DFT results

Q: What does r2SCAN give for In₂SnS in I4̄2d, no. 122 (+2.25% uniaxial strain along [110])?
A: The lattice constant a is 6.304 Å, the lattice constant c is 12.62 Å, the density is 5.037 g/cm³, the mean distance to the nearest neighbour is 2.696 Å, the shortest distance from S to its first shell of neighbours is 2.666 Å and the longest distance from S to its first shell of neighbours is 2.680 Å.

Task: estimate the r2SCAN result for Ag5Sn in C2.
Answer: lattice constant a 8.908 Å, lattice constant b 5.105 Å, lattice constant c 5.683 Å, density 9.984 g/cm³, mean distance to the nearest neighbour 2.931 Å and β of the conventional cell 122.1 °